DFT results

formula	case	functional	remark	result
elementary step CH* -> C* + H* on the Mo(111) surface	-	harmonic transition-state theory on optB88-vdW//rev-vdW-DF2	the same calculation in rev-vdW-DF2 missed its lab check on barriers	log10 kf(200 °C) in s⁻¹ 5.6; log10 kf(300 °C) in s⁻¹ 7.0; log10 kf(400 °C) in s⁻¹ 7.9; log10 of the reverse reaction rate per site in s⁻¹ at unit coverages and 300 °C 6.4
conversion of surface-bound Me-amd and N2H4 into surface-bound HMe-amd and NH2NH on rhodium (111)	HMe-amd: N,N'-dimethylacetamidine, Me-amd: N,N'-dimethylacetamidinate	harmonic transition-state theory on RPBE//rev-vdW-DF2	-	log10(kf/s⁻¹) at 200 °C, per site at unit coverages 1.8; log10(kf/s⁻¹) at 300 °C, per site at unit coverages 3.3; log10(kf/s⁻¹) at 400 °C, per site at unit coverages 4.4; log10 of the reverse reaction rate per site in s⁻¹ at unit coverages and 300 °C 6.3